When a random solid solution of ZnxMg1−xO (x = 0.867) in P6_3mc is calculated with hybrid DFT (HSE06), the calculated fundamental gap including spin–orbit effects is 2.81 eV and the calculated bowing constant of the band gap is 0.42 eV. We ran r2SCAN+rVV10 with HSE06 band edges on fluorine substituting for selenium in CdSe in P6_3mc (2b site (1/3, 2/3, 0.44), under the growth conditions most favorable for the defect) and found that its E_form (EF at midgap) is 0.64 eV.